DFT results

Au on Si's site next to N on Si's site in diamond cubic Si (Fd-3m) (charge +1, spin 1/2, about C1 symmetry, nucleus: Si with 4 Si at 2.35 to 2.36 Å, 7.84 Å from the atom with the most spin) was studied in HSE06 hybrid DFT, where its net unpaired spin inside the atomic Voronoi polyhedron equals 0.031 electrons, its atomic s spin population ρ_s (PAW sphere) equals 0.002 electrons, its p-orbital spin population in the atom's PAW sphere equals 0.012 electrons and its d-projected spin magnetization within the atom's PAW sphere equals 0.001 electrons.
Within transition-state theory with Eckart tunneling on PW6B95-D3(BJ)//ωB97X-D3(BJ), the gas-phase protolysis Ir(MeCp)(chd) + N2H4 → Ir(NH2NH)(chd) + MeCpH (MeCpH: 1-methylcyclopentadiene, chd: 1,3-cyclohexadiene) (remark: the same calculation in ωB97M-V missed its lab check on rates) is found to have a log₁₀[k_∞(100 °C)/(cm³ molec⁻¹ s⁻¹)] of -38.0, a log₁₀[k_∞(200 °C)/(cm³ molec⁻¹ s⁻¹)] of -33.2, a log₁₀[k_∞(300 °C)/(cm³ molec⁻¹ s⁻¹)] of -30.1 and a log₁₀[k_∞(400 °C)/(cm³ molec⁻¹ s⁻¹)] of -27.8.
Within r2SCAN meta-GGA, an interstitial nickel atom in GaP (remark: a lower state may be missing) is found to have a no. of unpaired e⁻ (charge +1) of 1, a no. of unpaired e⁻ (charge 0) of 0.0 and a m_loc(Ni), q = +1, PAW-sphere projection of 0.46 μB.
the reaction NHNH* → NHN* + H* on N-terminated ε-TaN(10-11) was studied in harmonic transition-state theory on r2SCAN+rVV10//rev-vdW-DF2 (remark: the same calculation in rev-vdW-DF2 missed its lab check on barriers), where its log10(k_f/s⁻¹) at 200 °C equals 0.0, its log10(k_f/s⁻¹) at 300 °C equals 2.3, its log10(k_f/s⁻¹) at 400 °C equals 3.9, its log10 of the reverse rate coefficient in s⁻¹ per surface site at 300 °C, for unit coverages of the reacting species equals -2.5 and its log10 of the reaction probability per gas-surface collision at 300 °C equals 0.0.
Within r2SCAN meta-GGA, an O vacancy (charge +1; the missing O was bonded to 1 In and 2 Zn; nearest metals Zn at 2.0 Å, Zn at 2.3 Å, In at 2.3 Å, Ga at 3.3 Å and Ga at 3.5 Å) in amorphous In-Ga-Zn oxide (In:Ga:Zn = 1:1:2) (remark: not checked against measurements; a learned potential made the glass; it may ionize in a larger cell; this form is never the stable one in HSE06) is found to have an overall ESR hyperfine broadening from In, Ga and H nuclei (standard deviation σ) of 236.6 mT, a standard deviation σ of the entire In, Ga and H hyperfine pattern in ESR after removing the nucleus with the largest contribution of 36.4 mT and a participation ratio P of the spin distribution (~160-atom cell, whole cell = 1) of 0.104.
An interstitial iron atom in beta-N4Si3 (net charge 0, spin quantum number 1, approx. S6 local symmetry) was studied in HSE06 hybrid DFT, where its net spin magnetization summed over all Fe sites equals 2.27 electrons, its net spin magnetization summed over all N sites equals -0.12 electrons and its net spin magnetization summed over all Si sites equals -0.15 electrons.
Within DFT (PBEsol), tetragonal (P42/nmc) ZrO2 with Ba on 3.12% of the cation sites and compensating vacancies on 1.56% of the O sites (clamped to the polar phase's (111) plane at +2% biaxial strain, in its own lowest orientation, one quasi-random Zr31BaO63 cell) (remark: the same calculation in r2SCAN+rVV10 missed its lab check; the tetragonal cell is distorted, and is tetragonal only on average) is found to have an average clamped static dielectric constant of 42.4, a static permittivity normal to the film at fixed strain, with its fourfold axis at about 55° to the film's normal of 32.8, a lowest eigenvalue of the clamped static dielectric tensor of 25.6, an ε_2^S (static, ε_1^S ≤ ε_2^S ≤ ε_3^S, principal values) of 34.1 and an ε_max^S (static, largest principal value) of 67.5.
the gas-phase reaction Sn(NiPr2)4 → Sn(NHiPr)(NiPr2)3 + propene was studied in transition-state theory on r2SCAN-D4//PBE0-D3(BJ) (remark: not checked against measurements), where its log10 k_uni (s⁻¹) in the high-pressure limit at 200 °C equals -14.1, its log10 k_uni (s⁻¹) in the high-pressure limit at 300 °C equals -9.3 and its log10 k_uni (s⁻¹) in the high-pressure limit at 400 °C equals -5.9.
Within r2SCAN meta-GGA, an O atom (bonded to 1 Ga and 3 Zn; 3.85 Å from the defect) at interstitial H (charge +1; as a hydroxyl; nearest metals Zn at 2.5 Å, Zn at 2.5 Å, Zn at 2.6 Å, Zn at 2.7 Å and Ga at 3.2 Å) in a-InGaZnO (In:Ga:Zn = 1:1:4) (remark: such values missed their lab check; a learned potential made the glass) is found to have a ¹⁷O QCC (C_Q) of 2.48 MHz and an EFG asymmetry parameter η of 0.77.
electron-impact ion-pair formation from gas-phase WF2Cl giving WF2⁺ and Cl⁻ was studied in B2GP-PLYP-D3(BJ)//ωB97X-D3(BJ) (remark: not checked against measurements), where its thermodynamic threshold (T = 0 K) equals 8.99 eV.
Within ωB97M-V//r2SCAN+rVV10, trimethylgallium adsorbed on amorphous SiO2 with 4.1 OH per 100 Å² of surface (surface cell area 1.45 nm²) (remark: not checked against measurements; one patch of a glass that a learned potential made; the slab has a lower form) is found to have a molecular adsorption energy, E(surface + molecule) − E(surface) − E(molecule) of -0.80 eV.
the gas-phase dissociative electron attachment e⁻ + GeH2(SMe2) → GeH(SMe2)⁻ (as loosely held pieces) + H was studied in r2SCAN-D4//ωB97X-D3(BJ) (remark: not checked against measurements), where its thermodynamic threshold (T = 0 K) equals 2.38 eV.
The reaction Si-H + NH3 → Si-NH2 + H2 of one molecule with one Si-H bond in non-crystalline SiCN hydrogenated to 39 at.% H (cell formula Si36N22C28H54) (at one 1.49 Å bond picked as typical, with the attacked Si bonded to 2 H and 2 C, and the leaving H to 1 Si, with the molecule beside it, before it reacts) was studied in r2SCAN+rVV10 (remark: the glass is a bond-switching model), where its Si–H distance (attacked atom to leaving atom) equals 1.50 Å, its interatomic distance from the attacked Si center to the N of the reacting molecule equals 4.94 Å, its r(N_mol···H_transferred) equals 1.02 Å and its leaving-H to transferred-H distance equals 4.40 Å.
the thermal ALD cycle Ru(dmbd)(CO)3 / purge / CH3OH / purge for Ru on Ru(0001) (doses: 10 Pa for 2 s then 100 Pa for 10 s, with 5 s purges, dmbd: 2,3-dimethylbutadiene) was studied in a mean-field microkinetic model on r2SCAN+rVV10//rev-vdW-DF2 (worse than guessing on published processes) (remark: this model missed its lab check; the model has no sink for the precursor's carbon, so any that stays limits growth; no growth of Ru, with solid C favoured; that may be false, as this functional puts deposition too far uphill; not yet steady), where its net growth per cycle (GPC) of Ru at 100 °C equals 0.00 atoms/nm² and its net growth per cycle (GPC) of Ru at 400 °C equals 0.031 atoms/nm².
Within transition-state theory on RPBE//r2SCAN+rVV10, the etch step *Ni + *OH + HCl(g) → *Ni-Cl + H2O(g) (HCl turning OH into H2O; once the site has reacted with 1 HCl) on bare (100) facet of NiO (1.38 nm² supercell) (remark: not checked against measurements; a barrierless path may exist; no Hubbard U) is found to have a log10 of the rate of passing over the activation barrier in s⁻¹ per available site, gas reactant at 1 Torr, 25 °C of -3.7, a log10 of the rate of passing over the activation barrier in s⁻¹ per available site, gas reactant at 1 Torr, 250 °C of -0.9 and a log10 of the rate of passing over the activation barrier in s⁻¹ per available site, gas reactant at 1 Torr, 600 °C of 0.7.
Within HSE06 on r2SCAN+rVV10 geometries, an unsupported 6-cation-layer Hf0.5Zr0.5O2 (100) slab cleaved from the monoclinic P21/c phase (alternating Hf/Zr layers, coverage of 2 H2O per 27 Å² surface cell on each side) (remark: not checked against measurements; sensitive to the arrangement of H; the k-mesh can miss a band edge) is found to have a two-surface average ionization energy (IE) of 7.53 eV, a mean of the top- and bottom-surface EAs of 2.04 eV and a calculated E_gap (counting any surface states) of 5.50 eV.